First-principles data

At the r2SCAN level, hexagonal TiFe6Ge6 in No. 191 shows a compression modulus of 142 GPa.

According to r2SCAN, Dy3Ni3Ga8 in Immm has a heat of formation of -0.6 eV atom⁻¹.

According to r2SCAN, trigonal Sr3Pd2Zn2P4 in No. 164 has an average volume per atom of 21 Å3/atom.

According to r2SCAN, the (001) face of monoclinic Ni2GaS3 in No. 9 has a surface energy γ of 0.6 J/m2.

At the r²SCAN+rVV10 level, the (10-13) surface of wurtzite InAs in P63mc shows a surface energy γ of 0.8 J/m2. When InAs (F-43m) is measured, the surface energy is 0.43 J/m² (single crystal, (110) face, indentation).

According to r²SCAN+rVV10, orthorhombic Ba3La3Cu6O14 in No. 42 has a crystal density of 6.82 g/cm³, a ΔE vs. competing phases of 4 meV atom⁻¹, a cohesive energy of 5.43 eV atom⁻¹ and a DOS at EF of 0.06 per eV per atom.

At the r2SCAN level, the (11-22) face of trigonal Ti9C2N4 in No. 165 shows a workfunction of 3.6 eV.

At the r²SCAN+rVV10 level, the (110) face of cubic Li3Pb in No. 225 shows a surface energy γ of 0.7 J/m2.

According to HSE06, tetragonal KLa5Se8 in No. 82 has a theoretical Eg (direct) of 2.47 eV.

According to r²SCAN+rVV10, the (170) face of orthorhombic ScCuIn2 in No. 63 has a workfunction of 3.9 eV.

According to r²SCAN+rVV10, monoclinic Sc2NiSi in No. 11 has an average volume per atom of 17 Å3/atom.

At the HSE06 level, monoclinic KSbO2 in No. 15 shows a theoretical VBM–CBM gap of 2.9 eV.

According to r2SCAN, the (5-1-43) face of rhombohedral Nb8Rh in No. 148 has a workfunction of 3.8 eV.

According to HSE06, rhombohedral Bi2SeS2 in No. 166 has a theoretical VBM–CBM gap of 1.6 eV.

At the r2SCAN level, the (11-21) face of hexagonal LuRu3B2 in No. 191 shows a surface energy γ of 2.3 J/m2.

According to r2SCAN, hexagonal Ti2Si in No. 194 has a compression modulus of 148 GPa.

At the r2SCAN level, CdAlSbTe in R3m shows an average volume per atom of 32 Å3/atom.

According to r2SCAN, the (001) face of tetragonal HfTiRe in No. 129 has a surface energy γ of 1.4 J/m2.

At the r2SCAN level, CoNi7Si8 in P-1 shows a mean formation energy of a set of vacancies of 1.52 eV.

According to r2SCAN, Ca6HfS8 in Fm-3m has a crystal elongation from the Wulff construction of 1, a flatness of the equilibrium crystal habit of 1, a Wulff area fraction of the main facet family of 100 %, a Wulff-averaged surface energy of 0.517 J/m2, a formation energy at a particle size of 5 nm of -2.228 eV atom⁻¹ and a sphericity of the Wulff shape of 0.81.

At the HSE06 level, tetragonal Sr4CaAu2O8 in No. 139 shows a theoretical VBM–CBM gap of 2.8 eV.

According to r²SCAN+U, monoclinic Sr4Cu2O7 in No. 12 has a theoretical VBM–CBM gap of 0.0 eV.

According to r²SCAN+rVV10, the (001) face of orthorhombic InAsSe in No. 62 has a surface energy γ of 0.2 J/m2.

According to r2SCAN, trigonal ZnMnTeO6 in No. 163 has a crystal elongation from the Wulff construction of 1, a flatness of the equilibrium crystal habit of 2.17, a Wulff area fraction of the main facet family of 59 %, a Wulff-averaged surface energy of 0.94 J/m2, a formation energy at a particle size of 5 nm of -1.426 eV atom⁻¹ and a sphericity of the Wulff shape of 0.84.

According to r2SCAN, orthorhombic Ta3GaSi in No. 26 has a compression modulus of 211 GPa.

At the r²SCAN+rVV10 level, a neutral Fe vacancy in Ca2FeRuSi2 in P-4m2 shows a change in total supercell magnetisation on introducing a vacancy of 2.08 μ_B.

At the r2SCAN level, the (110) face of antiperovskite Ca3SnO shows an adsorption energy of intact NH3 (r²SCAN) of -0.80 eV.

According to r2SCAN, monoclinic Mg4ZnSe5 in No. 4 has a total magnetic moment per atom of 0.0 μB/atom.

According to r2SCAN, the (10-17) surface of Ni3Si4 in R-3m (no spin) has a workfunction of 4.7 eV.

At the r2SCAN level, monoclinic PbZrO4 in No. 13 shows a hole self-trapping energy of 0.498 eV and a hole polaron level above the VBM of 1.43 eV.

According to r2SCAN, rhombohedral Zn4TeSe3 in No. 160 has a crystal density of 5.38 g/cm³, a ΔE vs. competing phases of 23 meV atom⁻¹ and a cohesive energy of 2.72 eV atom⁻¹.

According to HSE06, hexagonal BaSr2In6O12 in No. 174 has a theoretical Eg (direct) of 3.61 eV, a theoretical energy gap including spin-orbit interaction of 3.50 eV, a crystal density of 6.95 g/cm³ and a ΔE vs. competing phases of 23 meV atom⁻¹.